At the DFT (PBE) level, TaNbAsP (Imm2) (biaxially strained by -1.5% in the (010) plane) shows a mean density of states in a window of roughly ±0.2 eV centred on E_F of 0.156 states/eV per atom and a ⟨v_F⟩ of 3.678 10⁵ m/s. According to DFT-LDA, AgAs₂ (Pnnm) (remark: doubtful: it relaxed to a cell whose proportions differ from the given one's by over 8%) has an incompressibility of 67 GPa.